crystal	space group	case	method	elastic constant C44 [GPa]	Poisson's ratio (Hill average)	longitudinal speed of sound in a polycrystal [km/s]	transverse speed of sound in a polycrystal [km/s]	elastic Debye temperature [K]
tetragonal La₃Cu₂O₇	I4/mmm	-	CHGNet 0.3.0 (machine-learned potential)	34.31	0.364	5.495	2.541	364.5
tetragonal FeRhAl₂	P4/mmm	on the lattice of FeCoAl2	SevenNet-0 (machine-learned potential)	130.9	0.375	7.550	3.372	498.8